sodium chromium oxide Na2CrO4 (space group I-42m, tetragonal) by HSE => computed lowest direct band-gap energy E_dir 4.674 eV
hafnium niobium titanium carbide HfNbTi3C5 (space group I4mm, tetragonal), (110) face, film thickness 6.6 Å by r2SCAN+D3(BJ)-ATM+SOC => N(E) within ~0.2 eV of EF 0.170 states/eV per atom
TiCoAl (space group I4mm), (100) surface, 7.0 Å film by HISS => work function 3.90 eV
potassium niobium arsenide K7NbAs4 (space group Pmn21, orthorhombic), neutral K monovacancy (VK) (9-fold site), 24-atom simulation cell, with respect to the elemental phases by GGA-PBEsol => energy of formation 1.01 eV
BiSeBr (space group P3m1), sheet, 4 layers by LDA => conduction-band effective mass 0.41 m0
TaW2B4 (space group Immm), neutral H interstitial, 35-atom cell, from the pure elements by GGA-PBEsol => energy of formation 1.51 eV
magnesium vanadium oxide Mg2V3O8 (space group C2/m, monoclinic) by GGA-PBEsol => N(E) within ~0.4 eV of EF 0.368 states/eV per atom, spin polarization near the Fermi level 48.86 %, largest atomic spin magnetic moment 0.677 μ_B
Ag1 Se1 Te1 Y1 (space group Cmm2, orthorhombic) by DD-PBE0 => computed width of the largest electronic gap close to EF 1.284 eV, computed HOMO-LUMO energy gap ΔEHL 1.284 eV
intermetallic Zr3PtCu2Al3 (space group P-62m, hexagonal), (10-10) face, film thickness 22.7 Å by HSE12s => work function 3.22 eV
Cu2 S1 Se3 Sn1 Zn1 (space group P1, triclinic), substitutional P impurity at the S site (PS), site fraction 1/4 by GGA-PBEsol => energy of substitution 1.04 eV
intermetallic Sc4AgCu2Zn (space group R-3m, rhombohedral) by r²SCAN => N(E) within ~0.4 eV of EF 0.752 states/eV per atom
scandium manganese palladium germanide Sc3Mn2PdGe3 (space group Amm2, orthorhombic), (010) face, film thickness 22.5 Å by PBEsol+DMFT (remark: not the ground state) => largest paramagnetic-state d-shell local moment at long times 3.422 μ_B, max. instantaneous d moment 3.591 μ_B
rubidium sodium gold antimonide RbNa2Au3Sb2 (space group R-3m, rhombohedral) by HSE => computed band gap Eg 0.77 eV
intermetallic LaPtPdIn (space group P-6m2, hexagonal), (11-20) face, film thickness 6.9 Å by PET-MAD-S 1.6 (machine-learned potential) => surface formation energy 1.11 J/m^2
indium gallium aluminum nitride InGa2Al4N7 (space group R3m, rhombohedral), neutral Al monovacancy (VAl) (site 4 of 4), 42-atom simulation cell, with respect to the elemental phases by r2SCAN+D3(BJ)-ATM => energy of formation 9.53 eV
I1 O6 Pb1 Sc1 (space group P312, trigonal), neutral H in an interstitial position (H_{i}), 27-atom simulation cell, with respect to the elemental phases by optB88-vdW (remark: doubtful: it includes the strain energy of another functional's geometry) => energy of formation -1.28 eV
tau-MnAl (space group P4/mmm), Cd substituting for Al, 1 in 16 by GGA-PBEsol (remark: doubtful: it relaxed to a cell whose proportions differ from the given one's by over 8%) => N(E) within ~0.4 eV of EF 0.596 states/eV per atom, spin polarization near the Fermi level -40.43 %, total magnetic moment per cell 36.76 μ_B, largest atomic spin magnetic moment 2.356 μ_B
intermetallic ScV2Ga4 (space group I4/mmm, tetragonal) by r²SCAN => N(E) within ~0.2 eV of EF 0.457 states/eV per atom
magnesium bismuth telluride MgBi2Te4 (space group R-3m, rhombohedral), atomically thin sheet, 2-layer slab by HSE06+D3 => computed lowest direct band-gap energy E_dir 1.346 eV, orientationally averaged effective hole mass (harmonic average) 5.194 m0
Bi2 Br1 O4 Yb1 (space group P4/mmm, tetragonal), neutral O monovacancy (VO), 32-atom simulation cell, with respect to the elemental phases by r²SCAN (remark: doubtful: the result may have an error that comes from the set-up or the analysis) => energy of formation -0.31 eV
intermetallic La5CoSn (space group P4/mmm, tetragonal), neutral antisite Sn on the Co sublattice (SnCo), 28-atom simulation cell, with respect to the elemental phases by GGA-PBEsol => energy of formation -1.24 eV
cesium nickel sulfide Cs2Ni3S4 (space group Fmmm, orthorhombic), (110) face, film thickness 5.0 Å by HSE => largest atomic spin magnetic moment 0.933 μ_B
MgTl2SiTe4 (space group I-42m) by r²SCAN => volume 32.4 Å3/atom
intermetallic CsKCdPb (space group Ama2, orthorhombic) by GGA-PBEsol => enthalpy of formation -0.16 eV atom⁻¹